Simulation summary

Calculations on a surface Zn atom (bonded to 3 O, and to Cl of the adsorbate; 1.5 Å below the adsorbate-free surface's top heavy atom; one of 2 alike) beside reacted HCl (split into Cl (on Zn) and H (on O)) on clean amorphous InGaZnO₄ surface (coverage 0.86 per nm²) with r2SCAN on r2SCAN+rVV10 geometries (remark: one small patch, and a learned potential made the glass; other products may be lower) yield a Bader atomic charge q(Zn) in the electronic ground state of 1.27 e and a Zn Bader charge (core-hole state, incl. hole charge) of 1.85 e.
Calculations on a gold dopant on a zinc site in zincite (ZnO) (charge +1, atom: Zn with 3 O at 1.90 Å, 5.4 Å from the defect) with DFT-r2SCAN yield a ground-state q_Bader(Zn) of 1.23 e and a defect-induced change in the Bader charge on zinc of -0.04 e.
Calculations on an extra Zn atom in amorphous Ti42C17N41 (relaxed from the largest voids, mean over sites) with DFT-r2SCAN (remark: a learned potential made the glass) yield a Bader charge of Zn at the saddle point of the lowest-barrier hop of 0.83 e, a Bader volume of Zn at the saddle point of the lowest-barrier hop of 12.6 Å3, a magnetic moment of Zn at the saddle point of the jump with the lowest migration barrier of 0.0 μB and a nearest-neighbor distance of Zn at the saddle point of the lowest-barrier hop of 1.93 Å.
With r2SCAN+rVV10, we obtain for one Zn adatom on free-standing 1L 1H-MoS₂ with one substitutional Nb (Nb_Mo) (where it lands) a q_Bader(Zn) of 0.61 e, a Hirshfeld spin population of Zn, N↑ − N↓ of 0.65 μB, a spin moment of the whole cell (N↑ − N↓) of 1 μB, a shortest zinc–sulfur distance of 2.44 Å and a shortest zinc–niobium distance of 3.11 Å.
With r2SCAN on r2SCAN+rVV10 geometries, we obtain for a Zn atom (in C2H5Zn; bonded to C, and to Ge of the surface) of reacted ZnEt2 (split into C2H5Zn (on Ge) and C2H5 (on Si)) on Si0.5Ge0.5(100)-(2×1), with one H on each dimer atom (coverage 0.82 per nm²) (remark: one random arrangement of the alloy; other products may be lower) a Bader atomic charge q(Zn) in the electronic ground state of 0.58 e, a Zn Bader charge (core-hole state, incl. hole charge) of 0.94 e and a gain in QTAIM electron population of the adsorbate due to the core hole (exaggerates the charge transfer) of 0.48.
With DFT-r2SCAN, we obtain for substitutional Zn solute on the Ru site at a coherent (101̄1) twin boundary in Ru [P6₃/mmc] a Zn Bader charge, tighter site in the fault plane of 0.27 e, a Zn nearest-neighbour distance at the tighter fault-plane site of 2.556 Å, a Bader charge of Zn far from the fault of 0.32 e, a nearest-neighbor distance of Zn far from the fault of 2.669 Å and a defect relaxation volume away from the fault, in the bulk-like region of 0.3 Å3.
With DFT-r2SCAN, we obtain for an extra Zn atom in phosphosilicate glass with one P to eight Si (charge 0, mean over cells) (remark: the glass is a bond-switching model) an atoms-in-molecules charge of Zn in the pre-migration state of 0.94 e, a net spin moment at the initial site of the migration path of 0 μB, a dNN(Zn) in the initial state of migration of 2.31 Å and a distortion energy of the amorphous matrix in the initial state of migration of 4.49 eV.
Calculations on an excess Zn atom in non-crystalline Al₂SiO₅ (charge +1, mean over cells' lowest sites) with DFT-r2SCAN (remark: a learned potential made the glass) yield a q_Bader(Zn) of 0.82 e and a spin moment of the whole cell (N↑ − N↓) of 1 μB.